monoclinic O2Zr, arsenic in an interstitial position (As_{i}), each chemical potential set to the energy per atom of the pure element
functional: r2SCAN with HSE06 band edges
remark: a lower state may be missing; not checked against measurements
formation energy with Fermi level in mid gap: 3.73 eV
most stable charge with Fermi level in mid gap: 3 e

2H-MoS2 (space group P6_3/mmc, no. 194), tellurium dopant on a sulfur site (Te_{S}), each chemical potential set to the energy per atom of the pure element
functional: rev-vdW-DF2 with HSE06 band edges
remark: not converged with the cell's size; not checked against measurements
formation energy with Fermi level in mid gap: 1.19 eV
most stable charge with Fermi level in mid gap: 0.00 e

α-quartz GeO2 (space group P3_121, no. 152), tantalum dopant on a germanium site (Ta_{Ge}), each chemical potential set to the energy per atom of the pure element
functional: rev-vdW-DF2 with HSE06 band edges
remark: not checked against measurements
formation energy with Fermi level in mid gap: -4.29 eV
most stable charge with Fermi level in mid gap: 1 e

alpha-Al2O3 (space group R-3c), As on Al's site, with the pure elements as reservoirs
functional: rev-vdW-DF2 with HSE06 band edges
remark: not checked against measurements
formation energy with Fermi level in mid gap: 7.41 eV
most stable charge with Fermi level in mid gap: 0.00 e

α-Ga2O3, chlorine in an interstitial position (Cl_{i}), each chemical potential set to the energy per atom of the pure element
functional: HSE06
remark: a lower state may be missing; not checked against measurements
formation energy with Fermi level in mid gap: 6.26 eV
most stable charge with Fermi level in mid gap: 1 e
formation energy with Fermi level at valence band top (charge +3): 1.11 eV
formation energy with Fermi level at valence band top (charge +1): 3.94 eV

GaInO4Zn (space group R3m, no. 160), nitrogen dopant on an oxygen site (N_{O}), substitutional 3a site bonded to 3 Ga, mean bond length at the site 1.91 Å, atoms exchanged with the pure elemental phases
functional: HSE06
remark: not checked against measurements
formation energy with Fermi level in mid gap: 4.32 eV
most stable charge with Fermi level in mid gap: 0.00 e
formation energy with Fermi level at valence band top (charge 0): 4.32 eV
formation energy with Fermi level at valence band top (charge -1): 6.62 eV

Si2ON2 (space group Cmc21), interstitial Au, with the pure elements as reservoirs
functional: r2SCAN with HSE06 band edges
remark: a lower state may be missing; not checked against measurements
formation energy with Fermi level in mid gap: 4.12 eV
most stable charge with Fermi level in mid gap: 1 e

2H-Se2W (space group P6_3/mmc, no. 194), nickel dopant on a tungsten site (Ni_{W}), each chemical potential set to the energy per atom of the pure element
functional: HSE06
remark: a hybrid suits this metal reservoir poorly; not checked against measurements
formation energy with Fermi level in mid gap: 3.54 eV
most stable charge with Fermi level in mid gap: -1 e
formation energy with Fermi level at valence band top (charge +1): 3.56 eV
formation energy with Fermi level at valence band top (charge 0): 3.62 eV
formation energy with Fermi level at valence band top (charge -1): 4.30 eV
formation energy with Fermi level at valence band top (charge -2): 5.59 eV

rhombohedral GeTe, beryllium dopant on a germanium site (Be_{Ge}), each chemical potential set to the energy per atom of the pure element
functional: rev-vdW-DF2 with HSE06 band edges
remark: not checked against measurements
formation energy with Fermi level in mid gap: 0.33 eV
most stable charge with Fermi level in mid gap: 0.00 e

α-AlF3, cobalt in an interstitial position (Co_{i}), each chemical potential set to the energy per atom of the pure element
functional: rev-vdW-DF2 with HSE06 band edges
remark: a lower state may be missing; not checked against measurements
formation energy with Fermi level in mid gap: 3.82 eV
most stable charge with Fermi level in mid gap: 1 e

C (space group Fd-3m), interstitial Fe, with the pure elements as reservoirs
functional: rev-vdW-DF2 with HSE06 band edges
remark: a lower state may be missing; not checked against measurements
formation energy with Fermi level in mid gap: 14.50 eV
most stable charge with Fermi level in mid gap: 0.00 e

rutile O2Ti (space group P4_2/mnm, no. 136), antimony dopant on a titanium site (Sb_{Ti}), each chemical potential set to the energy per atom of the pure element
functional: HSE06
remark: a hybrid suits this metal reservoir poorly; not checked against measurements
formation energy with Fermi level in mid gap: 4.65 eV
most stable charge with Fermi level in mid gap: 1 e
formation energy with Fermi level at valence band top (charge +1): 2.95 eV
formation energy with Fermi level at valence band top (charge 0): 6.11 eV

zinc-blende GaP (space group F-43m, no. 216), fluorine in an interstitial position (F_{i}), each chemical potential set to the energy per atom of the pure element
functional: rev-vdW-DF2 with HSE06 band edges
remark: a lower state may be missing; not checked against measurements
formation energy with Fermi level in mid gap: -2.05 eV
most stable charge with Fermi level in mid gap: -1 e

monoclinic HfO2 (space group P21/c), Ni on Hf's site, in the growth that favours it most, with chemical potentials relative to the elements of -1.31 eV for Ni and -9.21 eV for Hf
functional: r2SCAN with HSE06 band edges
remark: not checked against measurements
formation energy with Fermi level in mid gap: 0.50 eV

romarchite (OSn), magnesium in an interstitial position (Mg_{i}), each chemical potential set to the energy per atom of the pure element
functional: HSE06
remark: an unsure finite-size correction; a lower state may be missing; not checked against measurements
formation energy with Fermi level in mid gap: 1.12 eV
most stable charge with Fermi level in mid gap: 2 e
formation energy with Fermi level at valence band top (charge +2): 0.78 eV
formation energy with Fermi level at valence band top (charge +1): 0.99 eV
formation energy with Fermi level at valence band top (charge 0): 1.27 eV

bixbyite O3Y2, bismuth dopant on an yttrium site (Bi_{Y}), substitutional 8a site bonded to 6 O, mean bond length at the site 2.28 Å, atoms exchanged with the pure elemental phases
functional: HSE06
remark: a hybrid suits this metal reservoir poorly; not checked against measurements
formation energy with Fermi level in mid gap: 6.86 eV
most stable charge with Fermi level in mid gap: 0.00 e
formation energy with Fermi level at valence band top (charge +2): 3.26 eV
formation energy with Fermi level at valence band top (charge 0): 6.86 eV
formation energy with Fermi level at valence band top (charge -2): 16.24 eV

ordered In0.125Al0.875N (space group Cm, no. 8), magnesium dopant on an aluminum site (Mg_{Al}), alloy with ordered site occupancy, 2a crystallographic site with 4 adjacent nitrogen atoms, 1.91 Å away on average, μi set to the energy per atom of each pure element
functional: rev-vdW-DF2 with HSE06 band edges
remark: not checked against measurements
formation energy with Fermi level in mid gap: 1.85 eV
most stable charge with Fermi level in mid gap: -1 e

ceria (CeO2) (space group Fm-3m, no. 225), titanium dopant on a cerium site (Ti_{Ce}), each chemical potential set to the energy per atom of the pure element
functional: HSE06
remark: a hybrid suits this metal reservoir poorly; not checked against measurements
formation energy with Fermi level in mid gap: 3.12 eV
most stable charge with Fermi level in mid gap: 0.00 e
formation energy with Fermi level at valence band top (charge +4): -1.90 eV
formation energy with Fermi level at valence band top (charge +3): -1.21 eV
formation energy with Fermi level at valence band top (charge +2): -0.04 eV
formation energy with Fermi level at valence band top (charge 0): 3.12 eV

cubic AlSb, arsenic dopant on an antimony site (As_{Sb}), each chemical potential set to the energy per atom of the pure element
functional: r2SCAN+rVV10 with HSE06 band edges
remark: not checked against measurements
formation energy with Fermi level in mid gap: -0.53 eV
most stable charge with Fermi level in mid gap: 0.00 e

ScAl7N8 (space group Cm), Zr on Al's site, an ordered alloy, on the 2a site with 4 N neighbours at a mean 1.91 Å, with the pure elements as reservoirs
functional: HSE06
remark: a hybrid suits this metal reservoir poorly; not checked against measurements
formation energy with Fermi level in mid gap: 0.17 eV
most stable charge with Fermi level in mid gap: 1 e
formation energy with Fermi level at valence band top (charge +1): -2.52 eV
formation energy with Fermi level at valence band top (charge 0): 1.77 eV
formation energy with Fermi level at valence band top (charge -1): 6.51 eV

ordered Ga0.125Al0.875N (space group Cm, no. 8), sodium dopant on an aluminum site (Na_{Al}), alloy with ordered site occupancy, 2a crystallographic site with 4 adjacent nitrogen atoms, 1.90 Å away on average, μi set to the energy per atom of each pure element
functional: rev-vdW-DF2 with HSE06 band edges
remark: a lower state may be missing; not converged with the cell's size; not checked against measurements
formation energy with Fermi level in mid gap: 5.65 eV
most stable charge with Fermi level in mid gap: -2 e

B4C (space group Cm, no. 8), nitrogen in an interstitial position (N_{i}), each chemical potential set to the energy per atom of the pure element
functional: HSE06
remark: a lower state may be missing; not checked against measurements
formation energy with Fermi level in mid gap: 1.10 eV
most stable charge with Fermi level in mid gap: -1 e
formation energy with Fermi level at valence band top (charge 0): 1.86 eV
formation energy with Fermi level at valence band top (charge -1): 3.00 eV

wurtzite CdSe (space group P63mc), Sn on Se's site, with the pure elements as reservoirs
functional: rev-vdW-DF2 with HSE06 band edges
remark: not checked against measurements
formation energy with Fermi level in mid gap: 2.99 eV
most stable charge with Fermi level in mid gap: 2 e

zinc-blende AsIn, molybdenum dopant on an indium site (Mo_{In}), each chemical potential set to the energy per atom of the pure element
functional: rev-vdW-DF2 with HSE06 band edges
remark: not checked against measurements
formation energy with Fermi level in mid gap: 1.91 eV
most stable charge with Fermi level in mid gap: 1 e